{"formula": "SbSO", "sg": "I4/mmm", "case": "+1% uniaxial strain along [110]", "xc": "HISS", "remark": "without LO-TO splitting", "highest optical phonon frequency at Γ [cm^-1]": 567}
{"formula": "SrPb₂SnO", "sg": "No. 123", "case": "at the lattice parameters of Ba₂SrSnO", "xc": "SCAN+rVV10", "calculated band gap [eV]": 0.00}
{"formula": "ordered Hf₀.₂₅Zr₀.₇₅P", "sg": "No. 221", "xc": "DFT-PBEsol", "density of electronic states g(E) within roughly 0.2 eV on either side of the Fermi level [states/eV per atom]": 0.406}
{"formula": "K2SnPbF6", "sg": "Pm", "xc": "PET-MAD-S 1.6+D3(BJ) (machine-learned potential)", "V/N [A^3/atom]": 19.7}